Simulation summary

optB88-vdW//rev-vdW-DF2 gives the reaction 9/4 Pt(s) + O3(g) → 3/4 Pt3O4(s) (remark: not checked against measurements) an electronic reaction energy of -4.56 eV, a reaction free energy with each gas at 1 bar (200 °C) of -3.50 eV, a reaction free energy with each gas at 1 bar (300 °C) of -3.29 eV and a reaction free energy with each gas at 1 bar (400 °C) of -3.09 eV.
HSE06 predicts that CO group replacing one S atom in a suspended 1T-HfS2 monolayer (remark: one charge is never the lowest in HSE06 (negative U); such values missed their lab check) has a transition level above valence band (+2/+1) of 1.32 eV, a transition level below conduction band (+2/+1) of 0.86 eV and a transition level relative to the vacuum level (+2/+1) of -5.74 eV.
RPBE on rescaled r²SCAN geometries predicts that a free-standing (110) slab, 0.48 nm thick, of Si2 Zr1 (space group Cmcm) (8-layer slab, Si-terminated on both sides, outermost Si–Si interlayer spacing 0.37 Å before relaxation, transport along [001] at 300 K) (remark: not checked against measurements; partly reconstructed from the ideal cut) has a ballistic conductance per width of 3.03 G₀/nm, a ballistic conductance per cross-sectional area of 0.489 ×10¹⁵ S/m², a ratio to the bulk's ballistic conductance per area of 1.28 and a ratio to the bulk's conductivity (at the same constant relaxation time) of 1.09.
r²SCAN+rVV10 predicts that perovskite-type BaZrO3 with 2 Na on the Ba sublattice and 1 vacancy on the O sublattice per 8 formula units (lowest-energy arrangement found, fully relaxed cell, space group Pmm2, pseudocubic a ≤ b ≤ c) (remark: not checked against measurements; the cell is polar, so this may be a frozen ferroelectric's response; includes local shifts around the defects) has an ionic polarization from formal charges of 2.3 μC/cm².